Calculated properties

Task: estimate the rev-vdW-DF2 result for the (010) facet of MoTi4 (P21/m) (slab thickness = 4.4 Å).
Answer: WF 3.77 eV

Q: What does PBEsol give for the (110) facet of SnMgSb2 (I-42d) (slab thickness = 6.9 Å)?
A: The surface energy is 0.50 J/m^2.

Q: What does r2SCAN give for a Ni substitutional on Pt (NiPt) in PtY2 (Pnma) (1 of 8 replaced)?
A: The unit-cell parameter a is 7.126 angstrom, the b-axis length is 4.795 angstrom, the unit-cell parameter c is 8.778 angstrom, the average distance from the impurity site to the 7 nearest atoms is 2.914 angstrom and the ΔV/V (per-atom volumes) is -0.711 %.

Q: What does rVV10 give for an atomically thin sheet of PdPS (Pbcn) (number of layers: 2)?
A: The CBM depth below vacuum is 4.86 eV.

Q: What does r2SCAN give for the (11-20) facet of Ni3Pt3Co (R3m) (slab thickness = 6.6 Å)?
A: The computed band gap is 0.00 eV.

Q: What does PBEsol give for Mg2Ge2PAs3 (C2)?
A: The volume is 23.9 Å³/atom.

Task: estimate the WC result for Cd3Mg2Te5 (Imm2) (remark: doubtful: it includes the strain energy of another functional's geometry).
Answer: formation energy -0.52 eV/atom

Q: What does AM05 give for Al2MnWO8 (Cmmm) (remark: doubtful: the gap is so narrow that the bands may be inverted)?
A: The average electron effective mass is 0.98 m_e.

Q: What does HSE12s+SOC give for the (100) facet of CrMoW (P4/nmm) (slab thickness = 7.6 Å)?
A: The WF is 3.87 eV.

Task: estimate the r2SCAN result for Sn2Zn3MgSO7 (P1) (pair in the far arrangement) (remark: doubtful: the reference from which the result counts may be unsound).
Answer: energy of the pair relative to the two isolated defects -0.422 eV

Q: What does PBEsol give for the (11-20) facet of V2UO6 (P-31m) (slab thickness = 7.4 Å) (remark: doubtful)?
A: The electronic density of states near the Fermi level (within about 0.2 eV) is 0.829 states/eV per atom and the spin polarisation of the electronic states near the Fermi level is 98.73 %.

Task: estimate the vdW-DF2 result for In7P6Sb (R3m).
Answer: computed HOMO-LUMO energy gap ΔE_HL 0.000 eV

Task: estimate the r2SCAN result for the (110) facet of W5Ta4Ti (P4/mmm) (slab thickness = 9.0 Å).
Answer: surface energy 2.92 J/m^2

Task: estimate the MS-B86bl result for the (001) facet of Ag3Te2 (P-421m) (slab thickness = 5.1 Å).
Answer: WF 4.93 eV

Task: estimate the HSE03 result for the (110) facet of Al2SiSe (I-42d) (slab thickness = 4.0 Å).
Answer: CBM depth below vacuum 3.77 eV

Task: estimate the r2SCAN+SOC result for the (010) facet of HfY5P6 (C2/m) (slab thickness = 11.7 Å).
Answer: WF 3.22 eV

Q: What does r2SCAN give for a neutral missing Si atom (VSi) in SnGe6Si (R3m) (32-atom supercell)?
A: The average outward displacement of the defect's nearest neighbors is -0.219 angstrom and the max. displacement of host atoms is 0.220 angstrom.

Q: What does r2SCAN+rVV10 give for a sheet of Ni5GeS2 (I4/mmm) (1 layer)?
A: The mean nearest-neighbour (NN) spacing is 2.265 angstrom, the separation of the outermost nuclei along the surface normal is 6.135 angstrom and the unit-cell parameter a is 3.527 angstrom.

Task: estimate the HSE06 result for a neutral missing W atom (VW) (site 3 of 4) in W4Ti2CN5 (P3m1) (48-atom host supercell, chemical potentials taken from the elemental phases) (remark: doubtful: it includes the strain energy of another functional's geometry).
Answer: formation enthalpy 0.02 eV

Task: estimate the r2SCAN result for Y2Pt2Bi (P4/mbm).
Answer: volume 22.8 Å³/atom

Q: What does PET-OMAD-S (machine-learned potential) give for the (100) facet of InTi3N (C2/m) (slab thickness = 4.4 Å)?
A: The surface energy is 1.58 J/m^2.

Task: estimate the r2SCAN+SOC result for neutral Sc on the Rh site (ScRh) (14-fold site) in Ga3Rh4Sc (R-3m) (32-atom host supercell, chemical potentials taken from the elemental phases) (remark: doubtful: it includes the strain energy of another functional's geometry).
Answer: formation enthalpy 0.95 eV

Q: What does r2SCAN+SOC give for the (001) facet of TiGe (Cmcm) (slab thickness = 12.8 Å)?
A: The electronic density of states near the Fermi level (within about 0.2 eV) is 0.468 states/eV per atom.

Task: estimate the optB88-vdW result for Nb3TaTi (P-1).
Answer: electronic density of states near the Fermi level (within about 0.4 eV) 1.445 states/eV per atom